{"formula": "Sc3Mg2Ru", "sg": "P4/mmm, no. 123", "xc": "DFT-r2SCAN", "states at the Fermi level per eV per atom of its element (Sc 3d)": 0.54, "states at the Fermi level per eV per atom of its element (Ru 4d)": 0.097}
{"formula": "Sr2Zn2Si3", "sg": "Cmcm, no. 63", "xc": "DFT-r2SCAN", "states at the Fermi level per eV per atom of its element (Sr 4d)": 0.29, "states at the Fermi level per eV per atom of its element (Zn 3d)": 0.007, "states at the Fermi level per eV per atom of its element (Si 3p)": 0.19}
{"formula": "Sr4PtAsO", "sg": "I4mm, no. 107", "xc": "r²SCAN+rVV10", "states at the Fermi level per eV per atom of its element (Sr 4d)": 0.34, "states at the Fermi level per eV per atom of its element (Pt 5d)": 0.065, "states at the Fermi level per eV per atom of its element (As 4s)": 0.015, "states at the Fermi level per eV per atom of its element (As 4p)": 0.12, "states at the Fermi level per eV per atom of its element (O 2p)": 0.027}
{"formula": "MoFePt2", "sg": "I4/mmm, no. 139", "xc": "DFT-r2SCAN", "states at the Fermi level per eV per atom of its element (Mo 4d)": 0.86, "states at the Fermi level per eV per atom of its element (Fe 3d)": 0.58, "states at the Fermi level per eV per atom of its element (Pt 5d)": 0.31}